| Crystal | Case | Theory | Remark | Result |
|---|---|---|---|---|
| vacant O site with 2 N occupying 2 adjacent O sites, near the amorphous Al₂O₃/amorphous InGaZn₄O₇ interface | within non-crystalline Al₂O₃, 0.1 Å from interface no. 1 | TASK | one site in one model; a metastable level in HSE06; involves a charge at which two N have bonded as N2 or its anion; the defect moves or rebonds away from this site; includes a wider rearrangement of the stack; the same calculation in HSE06 missed its lab check | thermodynamic transition level ε(+3/+2) relative to the valence band maximum of amorphous InGaZn₄O₇ 1.10 eV |
| O_i near the a-HfO₂/a-InGaZn₄O₇ interface | 0.3 Å from interface 2 on the amorphous HfO₂ side, 1 O neighbours at q = +2, 1 Hf, 1 In and 1 Zn neighbours at q = -2 | TASK | one site in one model; includes a wider rearrangement of the stack; the defect moves or rebonds away from this site; not converged with the cell's size; its depth differs with its charge; the same calculation in HSE06 missed its lab check | thermodynamic transition level ε(+1/0) relative to the valence band maximum of amorphous InGaZn₄O₇ 1.21 eV |